First-principles data

According to PBEsol, Mn2FeCo4Ni5 [Pmm2] (+1.5% biaxial strain in the (001) plane) has an a of 3.539 angstrom, a unit-cell parameter b of 3.565 angstrom, a c-axis length of 10.16 angstrom, a crystallographic density Dx of 9.002 g cm⁻³, an average nearest-neighbor distance of 2.438 angstrom and a minimum first-shell coordination distance d_min of Ni of 2.435 angstrom.